{"compound": "α-quartz SiO2", "space_group": "#154", "system": "interstitial H, charge -1, C1 symmetry, local vibrational mode: the highest of 3, mainly a stretch of Si-H", "method": "r2SCAN meta-GGA", "share of the mode's kinetic energy (on the defect's H)": 0.97, "share of the mode's kinetic energy (on a Si 1.51 Å from the defect's H)": 0.02, "angle of the motion from the c axis (for the defect's H) [degrees]": 70}